Calculated properties

m-hafnia, Fe substituting for Hf, spin-polarized, total moment 5 μB at charge state -1 and 4 μB at charge state -2
functional: HISS
remark: the host also self-traps holes; such values missed their lab check
vertical emission energy for recombination of a valence band hole with the defect in charge state -2: 2.80 eV
vertical absorption energy for exciting a valence band electron to the defect at charge -1: 4.88 eV

beta-silicon nitride, Mn substituting for Si, spin-polarized, total moment 2 μB at charge state +1 and 3 μB at charge state 0
functional: r²SCAN
remark: such energies were too low in their lab check
vertical emission energy for radiative electron capture at charge state +1: 3.74 eV
vertical absorption energy for exciting a valence band electron to the defect at charge +1: 1.24 eV

alpha-quartz SiO2 in P3221, Sn on Si's site next to a vacancy of O, net spin 0 μB at charge +2 and 1 μB at charge +1
functional: DD-r²SCAN
remark: it has rearranged away from the named sites; one charge is never the lowest (negative U); an unsure charge correction; such values missed their lab check
vertical emission energy for radiative electron capture at charge state +2: 3.68 eV
vertical defect-to-conduction-band transition energy, initial charge +1: 9.21 eV
vertical emission energy for recombination of a valence band hole with the defect in charge state +1: 1.37 eV
vertical absorption energy for exciting a valence band electron to the defect at charge +2: 6.90 eV

4H-silicon carbide in P6$_{3}$mc, Ir at an interstitial site, spin-polarized, total moment 0 μB at charge state +3 and 1 μB at charge state +2
functional: HISS
remark: one charge is never the lowest (negative U); such values missed their lab check
vertical emission energy for radiative electron capture at charge state +3: 1.67 eV
vertical defect-to-conduction-band transition energy, initial charge +2: 2.71 eV
vertical emission energy for recombination of a valence band hole with the defect in charge state +2: 0.97 eV
vertical absorption energy for exciting a valence band electron to the defect at charge +3: 2.01 eV

sapphire (aluminum oxide), Al vacancy defect, μ$_{tot}$(q = +1) = 2 μB, μ$_{tot}$(q = 0) = 3 μB, q = 0 in a metastable atomic configuration
functional: HSE06
remark: a lower electronic state was found; such energies were too low in their lab check
vertical emission energy for radiative electron capture at charge state +1: 2.23 eV
vertical absorption energy for exciting a valence band electron to the defect at charge +1: 5.89 eV

monoclinic zirconium dioxide, Hg substituting for Zr, spin-polarized, total moment 1 μB at charge state -3 and 0 μB at charge state -4
functional: DD-r²SCAN
remark: one charge is never the lowest (negative U); it has rearranged away from the named sites; such values missed their lab check
vertical emission energy for radiative electron capture at charge state -3: 0.31 eV
vertical defect-to-conduction-band transition energy, initial charge -4: 3.24 eV

diamond cubic silicon, Au at an interstitial site, μ$_{tot}$(q = 0) = 1 μB, μ$_{tot}$(q = -1) = 0 μB, q = -1 in a metastable atomic configuration
functional: HISS
remark: one charge is never the lowest (negative U); such values missed their lab check
vertical emission energy for recombination of a valence band hole with the defect in charge state -1: 1.41 eV

alpha-gallium(III) nitride, Si substituting for Ga paired with a N vacancy defect, μ$_{tot}$(q = +3) = 1 μB, μ$_{tot}$(q = +2) = 0 μB, q = +3 in a metastable atomic configuration
functional: HISS
remark: one charge is never the lowest (negative U); the pair isn't bound at some charges; such values missed their lab check
vertical emission energy for radiative electron capture at charge state +3: 2.45 eV
vertical absorption energy for exciting a valence band electron to the defect at charge +3: 1.61 eV

monoclinic gallium(III) oxide, Cr substituting for Ga, 4-fold O-coordinated Ga site, mean distance 1.84 Å, total magnetic moment 1 μB for q = +2 and 2 μB for q = +1, metastable configuration for q = +1
functional: HISS
remark: such values missed their lab check
vertical emission energy for radiative electron capture at charge state +2: 2.80 eV

hexagonal La2O3 in P-3m1, Zn on La's site, net spin 2 μB at charge +1 and 1 μB at charge 0
functional: HISS
remark: the same atoms are lower as another defect; the host also self-traps holes; such values missed their lab check
vertical emission energy for recombination of a valence band hole with the defect in charge state 0: 0.08 eV
vertical absorption energy for exciting a valence band electron to the defect at charge +1: 2.43 eV